{"formula": "a-HfO2 slab with 6.7 surface OH per nm²", "case": "full inhibitor layer of dichlorodimethylsilane (bound by SiMe2Cl2 + H* → SiC2H6Cl* + HCl), grafting density 3.3 molecules/nm², 1.19 nm² simulation cell", "xc": "r²SCAN+rVV10", "remark": "one patch of a glass that a learned potential made", "largest gap diameter with the least tightly bound molecule missing [Å]": 2.9, "surface coverage θ from the molecules' van der Waals radii": 0.86, "maximum pinhole diameter [Å]": 2.3, "mean molecular height above the surface, measured to the topmost atom [Å]": 3.1}
{"formula": "bare TiN(100)", "case": "reaction Mo(CO)6 → Mo(CO)5* + CO* at a full inhibitor layer of 1,3-dimethylimidazol-2-ylidene (bound by IMe → C5H7N2* + ½ H2; 3.4 per nm²), 1.78 nm² cell, gas at 10 Pa", "xc": "transition-state theory on r²SCAN+rVV10", "remark": "not checked against measurements; a product has no bond to the surface, and might desorb; an unconfirmed saddle; its electronic state is in doubt; with estimated vibrations", "log kb (base 10, backward reaction, s⁻¹) at 250 °C": 9.5}
{"formula": "clean W(110) surface", "case": "reaction Hf(NMe2)4 → C8H23HfN4* + H* (by C-H scission; Hf(NMe2)4 = tetrakis(dimethylamido)hafnium) at a full inhibitor layer of tris(dimethylamino)(methyl)silane (bound by SiMe(NMe2)3 → SiC5H15N2* + C2H6N*; 1.3 per nm²), in-plane cell area 1.48 nm²", "xc": "r²SCAN+rVV10", "remark": "not checked against measurements; an unconfirmed saddle; the inhibitors move aside, over an unknown barrier", "ETS relative to the separated reactants [eV]": 0.87, "activation energy Ea referenced to the adsorbed state [eV]": 1.80, "increase in TS energy caused by the inhibitor, relative to the uninhibited surface, each at its best site [eV]": 4.49}
{"formula": "clean Co(0001) surface", "case": "HfCl4 adsorbed on a full inhibitor layer of butylphosphonic acid (bound by BuPO3H2 → PC4H10O3* + ½ H2; 5.4 per nm²), less one molecule per cell,, in-plane cell area 1.47 nm²", "xc": "rev-vdW-DF2//r²SCAN+rVV10", "remark": "not checked against measurements", "non-dissociative adsorption energy (negative if bound) [eV]": -0.49}
{"formula": "wurtzite CoO(0001) with 5.7 bridging OH per nm² (a model of cobalt's native oxide)", "case": "reaction O-H* + Hf(NMe2)4 → O-Hf(NMe2)3* + HNMe2 (Hf(NMe2)4 = tetrakis(dimethylamido)hafnium) at a full inhibitor layer of butylphosphonic acid (bound by BuPO3H2 → PC4H10O3* + H*; 2.8 per nm²), 1.40 nm² cell", "xc": "rev-vdW-DF2//r²SCAN+rVV10", "remark": "not checked against measurements; a surface atom is drawn up, over an unknown barrier; an unconfirmed saddle; other bonds change too; the true top may be higher; this method nearly closes the oxide's gap", "ETS relative to the separated reactants [eV]": -0.96, "activation energy Ea referenced to the adsorbed state [eV]": -0.09}
{"formula": "amorphous WO3 with 4.1 OH per nm² (a model of tungsten's native oxide)", "case": "reaction C4H10O3P* + H2 → BuPO3H2 + H* at a full inhibitor layer of butylphosphonic acid (bound by BuPO3H2 + OH* → PC4H10O3* + H2O; 1.4 per nm²), 1.46 nm² cell, gas at 10 Pa", "xc": "transition-state theory on optB88-vdW//r²SCAN+rVV10", "remark": "r2SCAN+rVV10 missed its lab check on layers' densities and losses; a lower path may exist; one patch of a glass that a learned potential made; other bonds change too", "log10 of the net turnover frequency in s⁻¹ at 150 °C, neglecting competing reactions": -23.9, "log10 of the net turnover frequency in s⁻¹ at 250 °C, neglecting competing reactions": -18.9, "log10 of the net turnover frequency in s⁻¹ at 350 °C, neglecting competing reactions": -15.5, "log10 of the net turnover frequency in s⁻¹ at 450 °C, neglecting competing reactions": -13.0}
{"formula": "a-SiO2 slab with 4.1 surface OH per nm²", "case": "bis(1-dimethylamino-2-propoxo)copper adsorbed on a full inhibitor layer of (dimethylamino)trimethylsilane (bound by SiMe3(NMe2) + H* → SiC3H9* + C2H7N; 2.8 per nm²), less one molecule per cell,, in-plane cell area 1.45 nm²", "xc": "optB88-vdW//r²SCAN+rVV10", "remark": "not checked against measurements; one patch of a glass that a learned potential made; the slab has a lower form", "non-dissociative adsorption energy (negative if bound) [eV]": -1.43}
{"formula": "clean Cu(111) surface", "case": "bis(ethylcyclopentadienyl)ruthenium adsorbed on a full inhibitor layer of 1,2-ethanedithiol (bound by ethanedithiol → C2H5S2* + ½ H2; 6.1 per nm²), lateral cell area 1.48 nm², under 10 Pa of gas", "xc": "transition-state theory on optB88-vdW//r²SCAN+rVV10", "remark": "not checked against measurements; with estimated vibrations", "common logarithm of the fraction of sites occupied by the intact molecule at equilibrium at 250 °C, disregarding reactions": -6.7}